- ordered In0.5Ga0.5BN2 (R3m, no. 160): r²SCAN minimum optical phonon frequency ω_min at the Γ point (imaginary modes negative) 70.54 cm^-1
- Li2AgBiBr6 (R3, no. 146): PET-MAD-S 1.6+D3(BJ) (machine-learned potential) minimum optical phonon frequency ω_min at the Γ point (imaginary modes negative) 41.75 cm^-1
- 1T-palladium disulfide, lattice fixed to that of PdSe2: HSE06+D3(BJ) minimum optical phonon frequency ω_min at the Γ point (imaginary modes negative) 263.6 cm^-1
- TiCu4Al3 (I4/mmm, no. 139): HSE06 (remark: doubtful: it relaxed to a cell whose proportions differ from the given one's by over 8%) minimum optical phonon frequency ω_min at the Γ point (imaginary modes negative) 94.47 cm^-1
- GaIn3As2BiSb (Cm, no. 8): r²SCAN minimum optical phonon frequency ω_min at the Γ point (imaginary modes negative) 28.02 cm^-1
- KScSe2 (R-3m, no. 166): r²SCAN+D3(BJ)-ATM minimum optical phonon frequency ω_min at the Γ point (imaginary modes negative) 113.5 cm^-1, mean high-frequency relative permittivity 5.832, long-wavelength index of refraction (isotropic average) 2.415, birefringence Δn (ne − no) -0.447
- 3R-niobium disulfide (R3m, no. 160): optB88-vdW minimum optical phonon frequency ω_min at the Γ point (imaginary modes negative) 207.4 cm^-1
- 1T-titanium ditelluride: rVV10 minimum optical phonon frequency ω_min at the Γ point (imaginary modes negative) 95.19 cm^-1
- Cs2GeP2 (Ibam, no. 72), -3.6% isotropic strain within the (100) plane: HSE06 minimum optical phonon frequency ω_min at the Γ point (imaginary modes negative) 37.82 cm^-1
- Cr2O (P-3m1, no. 164): HSE06 (remark: not the ground state; doubtful) minimum optical phonon frequency ω_min at the Γ point (imaginary modes negative) 74.03 cm^-1
- AgMn2GaSe4 (I-42m): PET-OMat-S+D3(BJ) (machine-learned potential) (remark: not the ground state) minimum optical phonon frequency ω_min at the Γ point (imaginary modes negative) 37.01 cm^-1
- RbMgBiBr6 (P312, no. 149): PET-OMat-S (machine-learned potential) minimum optical phonon frequency ω_min at the Γ point (imaginary modes negative) 26.88 cm^-1
- CsCaP (P4/nmm, no. 129), -1% isotropic strain within the (001) plane: r²SCAN+D4 minimum optical phonon frequency ω_min at the Γ point (imaginary modes negative) 52.09 cm^-1, mean high-frequency relative permittivity 5.252, long-wavelength index of refraction (isotropic average) 2.292, birefringence Δn (ne − no) -0.032
- Al5N4Sb (I-4m2): PET-OMat-S (machine-learned potential) minimum optical phonon frequency ω_min at the Γ point (imaginary modes negative) 24.69 cm^-1
- Sc6CuP2 (P-62m, no. 189): PBEsol minimum optical phonon frequency ω_min at the Γ point (imaginary modes negative) 99.80 cm^-1
- Ti2V3Cu (R-3m): PBEsol minimum optical phonon frequency ω_min at the Γ point (imaginary modes negative) 115.7 cm^-1